Calculated properties

Crystal	Space group	Functional	E_form [eV per atom]
Cu₄Hg₂SnPbSe₈	Imm2	PBEsol	-0.20